Relaxed structures from a DFT study of As on Si's site at the perfect 60° dislocation in Si (Fd-3m)

They can include metastable forms and reference structures, such as a clean host or a free molecule. Learned potentials proposed many of the starting structures, and made any amorphous part.

The defect in the dipole's cell (AsSi575, charge +1), relaxed in r2SCAN:
576
Lattice="18.2425 -18.9558 -1.0481 21.6862 18.9558 0.6063 0 0 15.3992" pbc="T T T"
Si 23.815 -0.406 -0.182
Si 25.956 0.436 -0.196
Si 17.627 -2.763 -0.061
Si 19.821 -16.202 0.008
Si 22.107 -15.403 0.021
Si 20.049 -6.723 0.05
Si 22.261 -5.926 0.048
Si 15.477 -3.599 0.006
Si 22.104 -3.561 -0.034
Si 24.313 -2.741 -0.016
Si 15.485 -15.433 0.064
Si 15.638 -13.082 0.133
Si 22.273 -13.034 0.07
Si 17.844 -12.25 0.087
Si 24.548 -12.271 0.111
Si 17.891 -9.891 0.105
Si 24.594 -9.876 0.108
Si 20.102 -9.086 0.081
Si 13.499 -6.834 0.144
Si 26.843 -6.649 0.121
Si 15.641 -5.952 0.086
Si 29.097 -3.306 0.136
Si 11.299 -3.178 0.142
Si 13.54 -9.153 0.174
Si 26.85 -9.076 0.167
Si 29.097 -5.762 0.185
Si 11.338 -9.88 0.341
Si 31.54 -2.641 0.348
Si 10.893 -0.93 0.33
Si 32.234 -0.333 0.441
Si 9.129 -6.14 0.481
Si 38.794 -0.428 0.51
Si 34.508 0.394 0.515
Si 6.913 -6.779 0.603
Si 9.144 -3.855 0.587
Si 34.952 2.729 0.725
Si 4.99 -2.746 0.755
Si 30.843 3.865 0.901
Si 33.029 6.768 0.877
Si 5.434 -0.411 0.968
Si 7.71 0.31 1.038
Si 1.145 0.411 0.972
Si 30.802 6.151 1.001
Si 29.057 0.895 1.14
Si 8.4 2.619 1.132
Si 28.597 9.871 1.14
As 28.627 3.189 1.345
Si 10.842 3.289 1.341
Si 10.841 5.742 1.295
Si 26.426 6.826 1.337
Si 13.087 9.059 1.314
Si 26.397 9.145 1.307
Si 24.301 13.068 1.348
Si 17.675 5.911 1.432
Si 24.287 5.942 1.396
Si 13.094 6.633 1.359
Si 19.886 6.709 1.431
Si 19.835 9.072 1.4
Si 15.343 9.86 1.373
Si 22.045 9.878 1.376
Si 22.096 12.237 1.394
Si 15.391 12.254 1.37
Si 17.665 13.018 1.411
Si 24.457 15.419 1.417
Si 15.622 2.724 1.495
Si 22.302 2.744 1.542
Si 17.829 3.545 1.515
Si 24.448 3.59 1.474
Si 17.832 15.386 1.46
Si 20.118 16.185 1.474
Si 13.975 -0.458 1.674
Si 20.536 -0.416 1.727
Si 16.114 0.387 1.663
Si 22.712 0.404 1.735
Si 27.172 -0.286 1.758
Si 18.757 -15.4 1.944
Si 18.755 -3.569 1.88
Si 25.546 -3.492 1.941
Si 14.377 -2.808 1.926
Si 20.94 -2.762 1.869
Si 16.521 -16.24 1.968
Si 18.93 -13.039 2.001
Si 21.169 -12.238 1.996
Si 21.221 -9.869 2.005
Si 16.797 -9.098 2.036
Si 23.459 -9.079 2.022
Si 16.738 -6.745 2.011
Si 23.422 -6.698 1.985
Si 18.923 -5.929 1.967
Si 25.658 -5.88 2.022
Si 12.364 -3.906 2.046
Si 27.792 -2.603 1.997
Si 14.579 -12.261 2.066
Si 14.612 -9.924 2.095
Si 27.974 -9.923 2.11
Si 30.23 -6.621 2.135
Si 12.437 -6.189 2.122
Si 32.519 -5.884 2.243
Si 10.239 -9.16 2.306
Si 32.641 -3.498 2.282
Si 34.988 -2.766 2.346
Si 31.182 0.716 2.263
Si 10.231 -6.859 2.366
Si 35.502 -0.435 2.436
Si 8.125 -2.95 2.547
Si 37.771 0.379 2.454
Si 5.864 -5.961 2.552
Si 5.938 -3.635 2.648
Si 33.965 3.618 2.665
Si 10.846 -0.898 2.775
Si 31.759 2.936 2.774
Si 34.058 5.947 2.776
Si 2.189 -0.399 2.897
Si 4.478 0.405 2.936
Si 8.568 -0.669 2.958
Si 4.952 2.742 2.994
Si 29.721 6.839 2.985
Si 29.698 9.142 3.037
Si 7.299 3.464 3.059
Si 7.419 5.855 3.092
Si 27.551 6.078 3.241
Si 9.708 6.597 3.197
Si 11.962 9.9 3.22
Si 25.306 9.938 3.227
Si 12.149 2.623 3.322
Si 14.285 5.875 3.305
Si 16.52 6.69 3.345
Si 23.185 6.731 3.321
Si 16.481 9.07 3.308
Si 23.134 9.085 3.294
Si 18.72 9.858 3.325
Si 18.773 12.226 3.334
Si 25.344 12.264 3.259
Si 21.013 13.028 3.33
Si 25.533 2.786 3.415
Si 14.396 3.493 3.384
Si 21.172 3.558 3.448
Si 27.597 3.758 3.437
Si 21.003 5.916 3.363
Si 21.19 15.388 3.388
Si 23.433 16.219 3.371
Si 12.691 0.305 3.502
Si 18.991 2.746 3.461
Si 17.221 -0.425 3.63
Si 19.384 0.399 3.623
Si 23.922 -0.394 3.682
Si 26.09 0.486 3.694
Si 22.109 -3.555 3.814
Si 17.635 -2.768 3.795
Si 24.325 -2.741 3.838
Si 19.821 -16.199 3.859
Si 15.465 -15.432 3.899
Si 22.103 -15.395 3.87
Si 22.271 -13.029 3.919
Si 17.841 -12.252 3.934
Si 20.102 -9.085 3.929
Si 20.051 -6.72 3.896
Si 15.642 -5.957 3.941
Si 22.264 -5.923 3.896
Si 15.488 -3.602 3.851
Si 11.222 -2.998 3.856
Si 15.631 -13.078 3.971
Si 24.545 -12.267 3.958
Si 17.889 -9.891 3.954
Si 24.593 -9.874 3.955
Si 26.849 -9.077 4.015
Si 13.513 -6.871 4.049
Si 26.839 -6.651 3.97
Si 29.089 -5.764 4.029
Si 29.082 -3.311 3.981
Si 13.546 -9.181 4.053
Si 11.34 -9.901 4.198
Si 31.504 -2.643 4.187
Si 32.057 -0.307 4.211
Si 9.138 -6.095 4.319
Si 34.404 0.407 4.322
Si 6.923 -6.752 4.445
Si 9.136 -3.797 4.411
Si 38.806 -0.433 4.365
Si 5.015 -2.747 4.621
Si 34.922 2.732 4.561
Si 33.02 6.747 4.739
Si 1.133 0.416 4.816
Si 30.806 3.792 4.775
Si 5.535 -0.423 4.858
Si 30.806 6.09 4.869
Si 7.88 0.289 4.976
Si 8.433 2.625 4.993
Si 28.6 9.895 4.987
Si 10.847 5.747 5.15
Si 26.419 6.861 5.141
Si 26.394 9.173 5.128
Si 10.857 3.297 5.2
Si 24.292 5.945 5.24
Si 13.098 6.635 5.21
Si 13.089 9.06 5.165
Si 15.344 9.858 5.225
Si 22.047 9.878 5.228
Si 22.097 12.238 5.247
Si 15.393 12.251 5.223
Si 24.307 13.064 5.21
Si 15.611 2.724 5.343
Si 28.731 2.975 5.333
Si 24.443 3.592 5.337
Si 17.672 5.907 5.284
Si 19.884 6.706 5.285
Si 19.835 9.071 5.252
Si 17.666 13.013 5.262
Si 17.836 15.378 5.311
Si 24.473 15.418 5.281
Si 20.118 16.182 5.323
Si 22.298 2.751 5.385
Si 17.826 3.54 5.366
Si 13.844 -0.503 5.497
Si 16.01 0.376 5.498
Si 20.55 -0.416 5.557
Si 22.713 0.408 5.551
Si 18.761 -3.573 5.733
Si 20.944 -2.763 5.719
Si 27.246 -0.325 5.685
Si 16.504 -16.235 5.81
Si 18.748 -15.403 5.792
Si 21.165 -12.242 5.847
Si 23.416 -6.707 5.836
Si 18.931 -5.931 5.818
Si 12.293 -3.737 5.809
Si 25.539 -3.511 5.797
Si 14.38 -2.811 5.763
Si 18.924 -13.043 5.851
Si 14.596 -12.275 5.922
Si 21.216 -9.873 5.856
Si 16.802 -9.096 5.887
Si 23.455 -9.086 5.872
Si 16.747 -6.741 5.862
Si 12.389 -6.062 5.938
Si 25.651 -5.893 5.875
Si 27.787 -2.644 5.859
Si 14.631 -9.949 5.955
Si 27.974 -9.917 5.96
Si 30.229 -6.614 5.983
Si 10.242 -9.142 6.146
Si 32.517 -5.872 6.087
Si 32.64 -3.48 6.122
Si 10.223 -6.84 6.206
Si 34.986 -2.758 6.187
Si 35.46 -0.422 6.246
Si 31.37 0.654 6.227
Si 37.749 0.383 6.283
Si 5.882 -5.956 6.408
Si 8.187 -2.95 6.42
Si 29.092 0.871 6.413
Si 5.983 -3.626 6.512
Si 34.001 3.624 6.534
Si 31.816 2.935 6.637
Si 34.076 5.95 6.631
Si 2.168 -0.395 6.728
Si 4.438 0.416 6.746
Si 4.95 2.748 6.835
Si 29.708 6.854 6.818
Si 8.77 -0.726 6.916
Si 7.298 3.479 6.9
Si 7.418 5.866 6.937
Si 29.703 9.154 6.877
Si 9.708 6.604 7.045
Si 27.568 3.894 7.133
Si 27.505 6.176 7.061
Si 23.141 9.085 7.145
Si 11.963 9.906 7.069
Si 25.325 9.912 7.087
Si 25.363 12.249 7.115
Si 12.152 2.592 7.181
Si 14.394 3.483 7.238
Si 14.282 5.868 7.158
Si 21.013 5.914 7.214
Si 16.516 6.685 7.196
Si 23.196 6.732 7.171
Si 16.48 9.065 7.158
Si 18.717 9.855 7.176
Si 18.771 12.223 7.185
Si 21.009 13.025 7.18
Si 21.182 15.385 7.237
Si 23.418 16.223 7.214
Si 18.996 2.746 7.311
Si 25.56 2.79 7.255
Si 21.179 3.554 7.301
Si 17.221 -0.42 7.445
Si 12.754 0.278 7.425
Si 23.819 -0.406 7.518
Si 19.397 0.398 7.454
Si 25.957 0.44 7.51
Si 17.628 -2.762 7.638
Si 19.819 -16.202 7.707
Si 22.106 -15.403 7.72
Si 20.048 -6.724 7.749
Si 22.26 -5.928 7.748
Si 15.478 -3.597 7.706
Si 22.105 -3.562 7.665
Si 24.313 -2.742 7.685
Si 15.482 -15.433 7.764
Si 15.637 -13.082 7.833
Si 22.272 -13.035 7.769
Si 17.843 -12.251 7.787
Si 24.547 -12.272 7.81
Si 17.89 -9.891 7.805
Si 24.593 -9.877 7.807
Si 20.101 -9.087 7.78
Si 13.501 -6.831 7.844
Si 26.842 -6.651 7.821
Si 15.643 -5.95 7.786
Si 29.095 -3.307 7.839
Si 11.299 -3.178 7.842
Si 13.542 -9.149 7.873
Si 26.85 -9.077 7.866
Si 29.095 -5.761 7.884
Si 11.343 -9.878 8.041
Si 31.537 -2.636 8.048
Si 10.893 -0.93 8.03
Si 32.231 -0.329 8.145
Si 9.129 -6.14 8.181
Si 38.792 -0.427 8.209
Si 34.504 0.396 8.214
Si 6.914 -6.78 8.303
Si 9.144 -3.855 8.286
Si 34.949 2.731 8.426
Si 4.99 -2.746 8.454
Si 30.794 3.846 8.593
Si 33.027 6.772 8.578
Si 5.434 -0.411 8.667
Si 7.709 0.31 8.737
Si 1.143 0.411 8.671
Si 30.813 6.131 8.7
Si 8.4 2.619 8.832
Si 28.597 9.87 8.84
Si 29.044 0.911 8.856
Si 28.642 3.16 9.034
Si 10.842 3.289 9.041
Si 10.841 5.742 8.995
Si 26.435 6.82 9.037
Si 13.087 9.06 9.013
Si 26.399 9.138 9.007
Si 24.302 13.066 9.048
Si 17.677 5.911 9.132
Si 24.295 5.936 9.095
Si 13.094 6.633 9.059
Si 19.888 6.708 9.131
Si 19.836 9.071 9.1
Si 15.343 9.86 9.072
Si 22.047 9.877 9.076
Si 22.096 12.236 9.094
Si 15.39 12.255 9.069
Si 17.664 13.019 9.111
Si 24.458 15.418 9.117
Si 15.624 2.724 9.195
Si 22.309 2.745 9.242
Si 17.832 3.545 9.215
Si 24.457 3.584 9.173
Si 17.831 15.387 9.16
Si 20.117 16.186 9.173
Si 13.976 -0.458 9.373
Si 20.538 -0.416 9.427
Si 16.115 0.387 9.362
Si 22.714 0.403 9.434
Si 27.183 -0.299 9.456
Si 18.755 -15.4 9.645
Si 18.756 -3.569 9.579
Si 25.542 -3.501 9.642
Si 14.377 -2.808 9.625
Si 20.94 -2.763 9.568
Si 16.517 -16.24 9.669
Si 18.928 -13.04 9.701
Si 21.167 -12.239 9.695
Si 21.219 -9.871 9.705
Si 16.797 -9.098 9.735
Si 23.457 -9.082 9.722
Si 16.738 -6.745 9.711
Si 23.419 -6.703 9.684
Si 18.923 -5.929 9.666
Si 25.654 -5.886 9.722
Si 12.365 -3.906 9.746
Si 27.783 -2.612 9.699
Si 14.578 -12.261 9.766
Si 14.613 -9.925 9.794
Si 27.974 -9.923 9.81
Si 30.229 -6.622 9.834
Si 12.437 -6.188 9.821
Si 32.519 -5.883 9.942
Si 10.239 -9.16 10.004
Si 32.64 -3.497 9.98
Si 34.987 -2.764 10.046
Si 31.169 0.709 9.965
Si 10.231 -6.86 10.066
Si 35.5 -0.433 10.135
Si 8.125 -2.95 10.246
Si 37.769 0.379 10.154
Si 5.865 -5.962 10.251
Si 5.939 -3.635 10.348
Si 33.958 3.615 10.368
Si 10.846 -0.898 10.475
Si 31.756 2.933 10.453
Si 34.059 5.945 10.472
Si 2.188 -0.399 10.596
Si 4.477 0.405 10.635
Si 8.568 -0.669 10.658
Si 4.952 2.742 10.693
Si 29.717 6.833 10.672
Si 29.7 9.136 10.735
Si 7.298 3.464 10.759
Si 7.419 5.855 10.792
Si 27.553 6.053 10.941
Si 9.708 6.597 10.896
Si 11.962 9.9 10.919
Si 25.308 9.934 10.927
Si 12.15 2.623 11.021
Si 14.286 5.876 11.005
Si 16.52 6.69 11.044
Si 23.189 6.729 11.017
Si 16.482 9.07 11.007
Si 23.136 9.083 10.994
Si 18.72 9.858 11.024
Si 18.773 12.226 11.033
Si 25.345 12.261 10.959
Si 21.013 13.028 11.029
Si 25.555 2.793 11.114
Si 14.397 3.493 11.083
Si 21.178 3.558 11.148
Si 27.636 3.729 11.061
Si 21.006 5.915 11.063
Si 21.19 15.388 11.087
Si 23.433 16.219 11.07
Si 12.691 0.305 11.202
Si 18.995 2.746 11.163
Si 17.221 -0.425 11.33
Si 19.385 0.399 11.322
Si 23.924 -0.395 11.382
Si 26.089 0.486 11.381
Si 22.108 -3.557 11.514
Si 17.635 -2.768 11.495
Si 24.323 -2.742 11.536
Si 19.821 -16.199 11.558
Si 15.464 -15.433 11.602
Si 22.103 -15.396 11.569
Si 22.271 -13.03 11.618
Si 17.841 -12.252 11.634
Si 20.101 -9.086 11.629
Si 20.05 -6.721 11.596
Si 15.642 -5.957 11.641
Si 22.263 -5.924 11.596
Si 15.489 -3.602 11.551
Si 11.222 -2.998 11.555
Si 15.63 -13.078 11.671
Si 24.545 -12.268 11.657
Si 17.889 -9.892 11.653
Si 24.592 -9.875 11.655
Si 26.848 -9.078 11.714
Si 13.513 -6.871 11.748
Si 26.839 -6.653 11.669
Si 29.089 -5.766 11.729
Si 29.081 -3.316 11.678
Si 13.546 -9.182 11.752
Si 11.34 -9.902 11.895
Si 31.504 -2.645 11.886
Si 32.06 -0.31 11.902
Si 9.138 -6.095 12.018
Si 34.403 0.407 12.024
Si 6.924 -6.753 12.145
Si 9.136 -3.797 12.111
Si 38.805 -0.433 12.064
Si 5.015 -2.748 12.32
Si 34.919 2.732 12.261
Si 33.02 6.746 12.434
Si 1.133 0.416 12.516
Si 30.808 3.791 12.458
Si 5.535 -0.423 12.557
Si 30.805 6.089 12.556
Si 7.88 0.289 12.675
Si 8.433 2.625 12.692
Si 28.6 9.894 12.682
Si 10.847 5.747 12.849
Si 26.423 6.857 12.829
Si 26.396 9.17 12.83
Si 10.857 3.297 12.899
Si 24.294 5.946 12.94
Si 13.097 6.635 12.91
Si 13.088 9.06 12.864
Si 15.344 9.858 12.924
Si 22.047 9.878 12.926
Si 22.097 12.238 12.946
Si 15.393 12.251 12.922
Si 24.307 13.064 12.909
Si 15.611 2.724 13.042
Si 28.728 2.979 13.007
Si 24.45 3.592 13.025
Si 17.672 5.907 12.983
Si 19.885 6.706 12.983
Si 19.835 9.071 12.951
Si 17.666 13.013 12.961
Si 17.835 15.379 13.01
Si 24.473 15.418 12.98
Si 20.117 16.182 13.022
Si 22.303 2.751 13.088
Si 17.827 3.54 13.065
Si 13.843 -0.504 13.196
Si 16.01 0.375 13.197
Si 22.712 0.408 13.248
Si 20.549 -0.416 13.257
Si 18.76 -3.573 13.433
Si 20.943 -2.763 13.418
Si 27.241 -0.326 13.377
Si 16.507 -16.236 13.509
Si 18.75 -15.403 13.493
Si 21.165 -12.242 13.547
Si 23.416 -6.706 13.535
Si 18.931 -5.931 13.517
Si 12.292 -3.738 13.509
Si 25.539 -3.511 13.494
Si 14.379 -2.812 13.463
Si 18.925 -13.043 13.551
Si 14.596 -12.276 13.622
Si 21.216 -9.873 13.555
Si 16.802 -9.096 13.586
Si 23.456 -9.086 13.572
Si 16.747 -6.742 13.562
Si 12.388 -6.063 13.637
Si 25.651 -5.893 13.574
Si 27.787 -2.644 13.556
Si 14.63 -9.95 13.654
Si 27.974 -9.918 13.659
Si 30.229 -6.615 13.682
Si 10.242 -9.142 13.843
Si 32.518 -5.874 13.787
Si 32.641 -3.483 13.819
Si 10.222 -6.839 13.905
Si 34.987 -2.76 13.887
Si 35.462 -0.423 13.944
Si 31.37 0.644 13.921
Si 37.751 0.383 13.984
Si 5.882 -5.956 14.106
Si 8.187 -2.95 14.119
Si 29.091 0.881 14.091
Si 5.983 -3.626 14.211
Si 33.999 3.625 14.238
Si 31.809 2.928 14.32
Si 34.074 5.95 14.327
Si 2.169 -0.395 14.427
Si 4.438 0.417 14.446
Si 4.951 2.748 14.534
Si 29.711 6.857 14.506
Si 8.77 -0.726 14.615
Si 7.299 3.479 14.599
Si 7.418 5.866 14.637
Si 29.702 9.158 14.575
Si 9.708 6.604 14.745
Si 27.542 3.906 14.777
Si 27.507 6.193 14.765
Si 23.14 9.087 14.844
Si 11.963 9.905 14.769
Si 25.324 9.914 14.785
Si 25.362 12.251 14.814
Si 12.152 2.592 14.88
Si 14.393 3.483 14.937
Si 14.282 5.868 14.857
Si 21.011 5.915 14.913
Si 16.516 6.686 14.895
Si 23.194 6.734 14.867
Si 16.479 9.065 14.857
Si 18.717 9.855 14.874
Si 18.77 12.223 14.884
Si 21.009 13.025 14.879
Si 21.182 15.385 14.936
Si 23.418 16.223 14.912
Si 18.994 2.745 15.011
Si 25.548 2.784 14.96
Si 21.177 3.555 14.999
Si 17.219 -0.421 15.145
Si 12.753 0.278 15.125
Si 19.396 0.398 15.153
